At the r2SCAN+rVV10 level, a surface O atom (bonded to H and Hf, and to Al of the adsorbate; 0.1 Å above the adsorbate-free surface's top heavy atom) beside the adsorbed product of the step O-H* + AlEt3 → O-AlEt2* + C2H6 on HfO2(-111) (monoclinic, hydroxylated, 2.3 terminal OH nm⁻² + 2.3 bridging OH nm⁻²) (coverage 0.76 per nm²) (remark: the product may have lower forms) shows an O-H bond distance of 0.97 Å, an O-Hf bond distance of 2.16 Å and a length of the O-Al bond to the adsorbed species of 1.84 Å.
According to r2SCAN+rVV10, a surface O atom (bonded to H and Si, and to Al of the adsorbate; donating an H bond to O; level with the adsorbate-free surface's top heavy atom) beside intact adsorbed AlMe2(OiPr) on α-quartz SiO2(0001) with 9.7 geminal silanols per nm² (coverage 0.70 per nm²) has an O-H bond distance of 1.01 Å, an O-Si bond distance of 1.65 Å, a length of the O-Al bond to the adsorbed species of 1.95 Å and a r(H···O) as hydrogen-bond donor of 1.61 Å.
According to r2SCAN+rVV10, a surface O atom (bonded to H and 2 Zn; donating an H bond to O; 0.1 Å above the adsorbate-free surface's top heavy atom) beside intact adsorbed MeOH on (0001)-oriented wurtzite-phase ZnO, surface-hydroxylated to 5.6 bridging OH groups/nm² (coverage 0.92 per nm²) (remark: the slab has an unscreened polarization field; a bond of the surface opens) has an O-H bond distance of 0.97 Å, an O-Zn bond distance of 2.04 Å and a r(H···O) as hydrogen-bond donor of 2.14 Å.
At the r2SCAN+rVV10 level, a surface O atom (bonded to H and Al, and to P of the adsorbate; donating 2 H bonds to O; 0.5 Å above the adsorbate-free surface's top heavy atom) beside intact adsorbed PF5 on hydroxyl-covered (0001) face of alpha-Al2O3 bearing 15.3 bridged OH groups per square nanometre (coverage 0.73 per nm²) (remark: at best metastable, as a reacted form is lower; a bond of the surface opens) shows an O-H bond distance of 1.00 Å, an O-Al bond distance of 2.02 Å, a length of the O-P bond to the adsorbed species of 1.78 Å and a closest H···O contact among donated hydrogen bonds of 1.78 Å.
At the r2SCAN+rVV10 level, an O atom (bonded to H and C, and to Zr of the surface; donating an H bond to O) of intact adsorbed HCOOH on hydroxylated m-ZrO2(-111) at a bridging OH coverage of 4.5 nm⁻² (coverage 0.75 per nm²) (remark: at best metastable, as a reacted form is lower; a bond of the surface opens) shows an O-H bond distance of 0.98 Å, an O-C bond distance of 1.42 Å, a distance from adsorbate O to the bonded surface Zr atom of 2.75 Å, a r(H···O) as hydrogen-bond donor of 1.80 Å and a height along the surface normal, measured from the adsorbate-free slab's topmost heavy atom of 0.8 Å.
According to r2SCAN+rVV10, a surface O atom (bonded to H and Si, and to Hf of the adsorbate; level with the adsorbate-free surface's top heavy atom; one of 2 alike) beside intact adsorbed HfF4 on Si(100)-(2×1), with one OH and one H on each dimer, and every OH on the same side of the row (coverage 0.85 per nm²) has an O-H bond distance of 0.97 Å, an O-Si bond distance of 1.71 Å and a length of the O-Hf bond to the adsorbed species of 2.36 Å.